Computed values

r2SCAN meta-GGA run on BaCu2O2 (P-3m1) finished: density = 4.26 g/cm³, energy above competing phases = 174 meV/atom, cohesive energy = 4.42 eV/atom
r2SCAN+U run on MnMoSCl3 (Pm) finished: density = 3.50 g/cm³, energy above competing phases = 27 meV/atom
r2SCAN+U run on KCoO2 (P212121) finished: density = 3.45 g/cm³ [measured: KCoO2 (tetragonal, P4/nmm): density 3.65 g/cm³ (powder, directly measured, not X-ray density)]
r2SCAN meta-GGA run on PdPtBe (Cmcm) finished: density = 13.61 g/cm³, cohesive energy = 5.04 eV/atom, states at Fermi level = 0.567 per eV per atom
r2SCAN+U run on CaVO3 (C2/c) finished: density = 4.28 g/cm³, energy above competing phases = 11 meV/atom [measured: CaVO3 (perovskite type, Pnma): density 4.291 g/cm³ (X-ray cell volume)]
r2SCAN+rVV10 run on La2GeCl2 (P-3m1) finished: density = 4.86 g/cm³, cohesive energy = 5.04 eV/atom
r2SCAN meta-GGA run on AlTiMoO6 (Cmmm) finished: density = 4.89 g/cm³, energy above competing phases = 27 meV/atom, cohesive energy = 6.26 eV/atom
r2SCAN meta-GGA run on LaCeIr4 (R-3m) finished: density = 15.49 g/cm³, energy above competing phases = 9 meV/atom, cohesive energy = 6.86 eV/atom, states at Fermi level = 0.88 per eV per atom
r2SCAN meta-GGA run on filled skutterudite LaFe4P12 finished: density = 5.13 g/cm³, energy above competing phases = -2 meV/atom, cohesive energy = 4.28 eV/atom, states at Fermi level = 0.41 per eV per atom [measured: density 5.08 g/cm³ (X-ray density, X-ray diffraction)]
r2SCAN+U run on MnPdF4 (Pmmm) finished: density = 4.83 g/cm³, energy above competing phases = 18 meV/atom
DFT (PBE) run on MnCrO4 (Cmmm) finished: density = 4.97 g/cm³, energy above competing phases = 11 meV/atom, cohesive energy = 5.20 eV/atom, states at Fermi level = 0.14 per eV per atom
r2SCAN+rVV10 run on Rb2HfBr6 (P63mc) finished: density = 4.69 g/cm³, energy above competing phases = 8 meV/atom, cohesive energy = 3.77 eV/atom